With r²SCAN+rVV10, we obtain for an orthorhombic MoP₂(010)/monoclinic ScTaO₄(010) stack (remark: this method failed a lab check: work of separation) a work of separation of 0.503 J/m².